Computed values

With PBEsol, we obtain for palladium volume diffusion in crystalline fcc rhodium (remark: the same calculation in r2SCAN missed its lab check) an activation energy for migration of the Pd–vacancy pair on Rh sites of 2.00 eV.
With LAK on r²SCAN geometries, we obtain for an O atom (bonded to 3 In and 1 Ga; 2.76 Å from the defect) at an O vacancy with one H 3.5 Å away (charge -1; as H on metal; the missing O was bonded to 3 In and 1 Zn; the metals nearest to the vacant site are In at 1.9 Å, In at 2.2 Å, In at 2.2 Å, In at 2.4 Å and Zn at 2.9 Å) in amorphous 4:2:3 indium-gallium-zinc oxide (remark: such values missed their lab check; a learned potential made the glass; it may ionize in a larger cell; metals trap two of the electrons, and in HSE06 such forms are almost never as stable as charge +1) a ¹⁷O C_Q of 1.84 MHz.
Calculations on an O atom (bonded to 2 In and 1 Ga; 3.44 Å from the defect) at an O vacancy holding one H (charge -1; as H on metal; the missing O was bonded to 2 In and 1 Ga; nearest metals In at 1.9 Å, In at 1.9 Å, Ga at 1.9 Å, In at 3.3 Å and Ga at 3.5 Å) in amorphous In-Ga-O with In:Ga = 1:2 with HSE06 on r²SCAN geometries (remark: such values missed their lab check; a learned potential made the glass; metals trap two of the electrons, and in HSE06 such forms are almost never as stable as charge +1) yield a ¹⁷O C_Q of 5.81 MHz.
With DD-PBE0 on HSE06 geometries, we obtain for the arsenic-cadmium pair (AsN–CdGa) in wurtzite gallium(III) nitride (charge 0, spin 1/2, about Cs symmetry, nucleus: As with 3 Ga at 2.27 to 2.28 Å and 1 Cd at 2.47 Å, part of the defect and with the most spin) (remark: the isotropic part lacks core polarization) an isotropic hyperfine coupling to arsenic-75 of 20.1 MHz and an axial hyperfine interaction parameter b for ⁷⁵As (where A∥ = a + 2b) of 190 MHz.
Calculations on the etch step *TaF3 + *F → TaF4(g) (the Ta is an adatom, and takes F from the terrace) on Ta(110) with 3.3 F per nm² on its terrace (1.23 nm² cell) with r²SCAN+rVV10 (remark: not checked against measurements; the open-shell product is less sure) yield an energy to desorb the gaseous product of 3.70 eV and a desorption energy of the gaseous product relative to its most stable adsorbed state found of 3.98 eV.
With HSE06, we obtain for rhodium replacing indium (RhIn) in Al3InP4 (P-43m) (atomically ordered alloy) (remark: less sure for a partly filled d or f shell; a charge may not be stable; the host's gap may be too narrow) a (2+/+) thermodynamic transition level above the valence band edge of 0.16 eV, a (2+/+) thermodynamic transition level below the conduction band edge of 2.24 eV, a (-/2-) thermodynamic transition level above the valence band edge of 2.31 eV and a (-/2-) thermodynamic transition level below the conduction band edge of 0.09 eV.
Calculations on one triplet O2 molecule in amorphous Hf2Si2O5N2 (at one cell's bottleneck, centred 1.23 Å from the nearest atom of the undisturbed glass, closest contact O to Hf 2.16 Å, at the transition state) with r²SCAN+rVV10 (remark: a learned potential made the glass; bonds of the glass change; the search can miss sites where the gas takes an electron or reacts; for the intact gas, which may also react with the glass; what the saddle joins is unconfirmed; the gas is partly an ion, which semilocal DFT favours; some of the gas's spin passes to the glass; the top is approximate, as no saddle converged) yield a highest harmonic frequency of the guest (host atoms fixed) of 1120 1/cm, a guest harm. vib. freq. (2nd highest, glass fixed) of 420 1/cm, a 3rd highest harmonic vibrational wavenumber of the guest in the rigid glass of 410 1/cm, a 4th highest harmonic eigenfrequency of the guest with the glass immobilised of 360 1/cm and a 5th highest harmonic eigenfrequency of the guest with the glass immobilised of 210 1/cm.
Calculations on a C atom (in C8H17FeN2; bonded to H, N and 2 C; one of 2 alike) of the adsorbed product of the step O-H* + Fe(iPr-amd)2 → O-Fe(iPr-amd)* + HiPr-amd (iPr-amd = N,N'-diisopropylacetamidinato) on (101) surface of α-cristobalite SiO2 with a single-silanol density of 4.9 nm⁻² (surface coverage 0.61 nm⁻²) with r²SCAN+rVV10 (remark: the product may have lower forms) yield a C-H bond distance of 1.10 angstrom, a C-N bond distance of 1.47 angstrom, a bond distance R(C–C) of 1.53 angstrom and a vertical distance above the highest heavy atom of the adsorbate-free surface of 1.2 angstrom.